First-principles data

| compound | symmetry | functional | atomic volume [A^3/atom] |
|---|---|---|---|
| Ba2Zr7O16 | No. 148 | r2SCAN | 13.2 |